Calculated properties

formula; space group; method; result
CoAg3Ti4; C222; r²SCAN; formation energy 0.2 eV per atom
InGa3N2Sb2; C2; PET-OMat-S (machine-learned potential); "shear modulus (Hill average) 43.01 GPa; Young's modulus (Hill average) 108.9 GPa; Poisson's ratio (Hill average) 0.266"